Simulation summary

| Crystal | Functional | Remark | Result |
|---|---|---|---|
| asymmetric 48.9° grain boundary (1 -4 0)/(-10 -2 7) (Σ51) in bcc Mo | RPBE | not checked against measurements | EGB 2 J/m² |
| the Σ83 (735)[11-2] symmetric tilt grain boundary in fcc Ag | RPBE | the same calculation in r2SCAN missed its lab check | EGB 0.432 J/m² |
| Σ21 (541)[-111] symmetric tilt grain boundary in CsCl-type RuAl | RPBE | not checked against measurements | EGB 1.439 J/m² |
| Σ21 (541)[-111] symmetric tilt grain boundary in rock-salt TiN | r2SCAN | not checked against measurements | EGB 2.401 J/m²; excess volume per unit interface area 0.48 Å |
| Σ19 (116)[1-10] symmetric tilt grain boundary in fcc Rh | PBEsol | the same calculation in r2SCAN missed its lab check | EGB 1.530 J/m² |
| Σ17 (410)[001] symmetric tilt grain boundary in CsCl-type NiAl | r2SCAN | not checked against measurements | EGB 1.219 J/m²; excess volume per unit interface area 0.36 Å |
| asymmetrical tilt boundary (0 1 -1)/(-4 5 -1) in face-centered cubic iridium, tilt axis [111], misorientation 49.1° | RPBE | not checked against measurements | EGB 1.6 J/m² |
| the asymmetric 52° grain boundary (-8 -3 1)/(4 1 1) in θ-CuAl2 | PBEsol | not checked against measurements | EGB 0.59 J/m² |
| the Σ5 (210)[001] symmetric tilt grain boundary in fcc Au | r2SCAN | this method missed its lab check | EGB 0.393 J/m²; excess volume per unit interface area 0.35 Å |
| the (118)[1-10] symmetric tilt grain boundary in C11b MoSi2 | r2SCAN | not checked against measurements | EGB 2.229 J/m²; excess volume per unit interface area 0.30 Å |
| (302)/[010] symmetric tilt GB of rutile TiO2 | r2SCAN | not checked against measurements; may depend on the cell's size; a lower structure may exist; the boundary is a wide layer | EGB 1.169 J/m²; interfacial excess volume per unit area 0.59 Å |
| (42-63) twin in WC-type TaN | RPBE | not checked against measurements; a lower structure may exist | EGB 2.737 J/m² |